Computed values

At the ωB97M-V//ωB97X-D3(BJ) level, the gas-phase dissociative ionization e⁻ + TiCp(NH2)3 → Ti(NH2)3⁺ + Cp + 2 e⁻ (remark: not checked against measurements) shows a thermodynamic threshold (T = 0 K) of 9.64 eV.
According to CCSD(T)//ωB97X-D3(BJ), the gas-phase ion-pair dissociation e⁻ + TaH2Cl → TaHCl⁺ + H⁻ + e⁻ (remark: not checked against measurements) has a thermodynamic threshold (T = 0 K) of 9.98 eV.
At the PBE0-D3(BJ)//ωB97X-D3(BJ) level, the MoCl(OH) + Cl⁻ channel of DEA to gaseous MoCl2(OH) (remark: not checked against measurements) shows a thermodynamic threshold (T = 0 K) of 0.63 eV.
At the ωB97M-V//ωB97X-D3(BJ) level, the gas-phase dissociative electron attachment e⁻ + Mn(MeCp)(CO)2 → Mn(CO)2⁻ + MeCp (remark: not checked against measurements; a ground state's spin is unsure; spin-contaminated) shows a thermodynamic threshold (T = 0 K) of 3.00 eV.
According to CCSD(T)//ωB97X-D3(BJ), the gas-phase dissociative electron attachment e⁻ + disilazane → NSi2H6 + H⁻ (remark: not checked against measurements) has a thermodynamic threshold (T = 0 K) of 3.99 eV.
At the CCSD(T)//ωB97X-D3(BJ) level, the gas-phase ion-pair dissociation e⁻ + GaOCl → GaO⁺ + Cl⁻ + e⁻ (remark: not checked against measurements) shows a thermodynamic threshold (T = 0 K) of 10.25 eV.
At the PBE0-D3(BJ)//ωB97X-D3(BJ) level, the gas-phase dissociative ionization e⁻ + MgCl(OSiMe3) → MgCl + OSiMe3⁺ (rearranged) + 2 e⁻ (remark: not checked against measurements) shows a thermodynamic threshold (T = 0 K) of 10.70 eV.
According to PBE0-D3(BJ)//ωB97X-D3(BJ), the gas-phase ion-pair dissociation e⁻ + ZrH2 → ZrH⁺ + H⁻ + e⁻ (remark: not checked against measurements) has a thermodynamic threshold (T = 0 K) of 8.94 eV.
According to ωB97M-V//ωB97X-D3(BJ), the reaction NiPr2(g) + e⁻ → CH3CHNCH(CH3)2⁺(g) + CH3(g) + 2e⁻ (parent molecule: diisopropylaminyl radical) (remark: not checked against measurements) has a thermodynamic threshold (T = 0 K) of 9.25 eV.
At the PBE0-D3(BJ)//ωB97X-D3(BJ) level, the gas-phase ion-pair formation e⁻ + RuMeCl → RuCl⁺ + CH3⁻ + e⁻ (remark: not checked against measurements; a ground state's spin is unsure) shows a thermodynamic threshold (T = 0 K) of 10.45 eV.
According to CCSD(T)//ωB97X-D3(BJ), the electron-induced cleavage of a free RuCl(CO)3 molecule into neutral RuCl(CO)2, the CO⁺ fragment ion and 2 outgoing electrons (remark: not checked against measurements) has a thermodynamic threshold (T = 0 K) of 15.16 eV.
According to PBE0-D3(BJ)//ωB97X-D3(BJ), the gas-phase ion-pair formation e⁻ + PH2(NHMe) → PH2⁻ + NHMe⁺ (rearranged) + e⁻ (remark: not checked against measurements) has a thermodynamic threshold (T = 0 K) of 7.89 eV.
At the PBE0-D3(BJ)//ωB97X-D3(BJ) level, the gas-phase dissociative ionization e⁻ + ZrMeCl2 → ZrMeCl + Cl⁺ + 2 e⁻ (remark: not checked against measurements; a ground state's spin is unsure) shows a thermodynamic threshold (T = 0 K) of 18.29 eV.
According to CCSD(T)//ωB97X-D3(BJ), dissociative electron ionisation of isolated Ti(OH) (products: Ti⁺, OH, 2 e⁻) (remark: not checked against measurements; a ground state's spin is unsure) has a thermodynamic threshold (T = 0 K) of 11.45 eV.
According to B2GP-PLYP-D3(BJ)//ωB97X-D3(BJ), the gas-phase EI fragmentation pathway C2F5Br + e⁻ → C2F5 + Br⁺ + 2e⁻ (parent molecule: bromopentafluoroethane) (remark: this method's mean absolute error is over its lab check's limit) has a thermodynamic threshold (T = 0 K) of 14.47 eV.
According to ωB97M-V//ωB97X-D3(BJ), O-atom loss on electron ionization of gaseous PtOCl (products: PtCl⁺ + O + 2 e⁻) (remark: not checked against measurements; unsure, as CCSD(T) disagrees; a ground state's spin is unsure; spin-contaminated) has a thermodynamic threshold (T = 0 K) of 13.17 eV.
At the r²SCAN-D4//ωB97X-D3(BJ) level, the gas-phase ion-pair formation e⁻ + TeH(iPr) → TeH⁻ + iPr⁺ + e⁻ (remark: not checked against measurements) shows a thermodynamic threshold (T = 0 K) of 7.26 eV.
At the ωB97M-V//ωB97X-D3(BJ) level, the gas-phase ion-pair dissociation e⁻ + GaClI → GaI⁺ + Cl⁻ + e⁻ (remark: not checked against measurements) shows a thermodynamic threshold (T = 0 K) of 7.65 eV.
At the PBE0-D3(BJ)//ωB97X-D3(BJ) level, the gas-phase ion-pair formation e⁻ + Si(OMe)2(OEt) → Si(OMe)(OEt)⁺ + OCH3⁻ + e⁻ (remark: not checked against measurements) shows a thermodynamic threshold (T = 0 K) of 9.68 eV.
At the r²SCAN-D4//ωB97X-D3(BJ) level, dissociative attachment of an electron to an isolated InF3(py) molecule to give InF2(py) and an atomic fluorine anion (py: pyridine) (remark: not checked against measurements) shows a thermodynamic threshold (T = 0 K) of 1.45 eV.
According to r²SCAN-D4//ωB97X-D3(BJ), the SiCl2⁻ + NiPr2 channel of dissociative attachment to SiCl2(NiPr2) in the gas phase (remark: not checked against measurements) has a thermodynamic threshold (T = 0 K) of 0.88 eV.
According to r²SCAN-D4//ωB97X-D3(BJ), the electron-induced cleavage of a free BCl2(OH2) molecule into neutral BCl2, the H2O⁺ fragment ion and 2 outgoing electrons (remark: not checked against measurements) has a thermodynamic threshold (T = 0 K) of 12.71 eV.
At the B2GP-PLYP-D3(BJ)//ωB97X-D3(BJ) level, the Ru(OH)3⁻ + OH channel of dissociative attachment to Ru(OH)4 in the gas phase (remark: not checked against measurements; a ground state's spin is unsure) shows a thermodynamic threshold (T = 0 K) of 1.48 eV.
At the B2GP-PLYP-D3(BJ)//ωB97X-D3(BJ) level, the gas-phase ion-pair dissociation e⁻ + MoSF3 → MoF3⁺ + S⁻ + e⁻ (remark: not checked against measurements) shows a thermodynamic threshold (T = 0 K) of 11.52 eV.